| Crystal | Theory | Shortest bond from adsorbate C to surface Rh [Å] | Longest C-C bond length within the adsorbate [Å] | Longest C-H bond length within the adsorbate [Å] |
|---|---|---|---|---|
| CH3CHCHC adsorbate on Rh(111) | rev-vdW-DF2 | 1.96 | 1.51 | 1.11 |